Calculated properties

crystal  symmetry  case  theory  remark  e²Qq/h of ³³S [MHz]  spin-up minus spin-down electron count in the atom's Voronoi cell [electrons]
diamond cubic silicon  Fd-3m, #227  B-S pair (B_Si–S_Si), charge 0, spin 1/2, about C3v symmetry, nucleus: S with 3 Si at 2.32 to 2.33 Å, part of the defect, 3.06 Å from the atom with the most spin  PBEsol on HSE06 geometries  probably depends on the cell's size  19.0  0.030